CuAg$_4$Sn (No. 12) by r²SCAN -> lowest optical phonon at the zone centre (negative if imaginary) 45.16 cm⁻¹
Ba$_2$ZnIn (No. 123) by GGA-PBEsol -> bulk modulus 25 GPa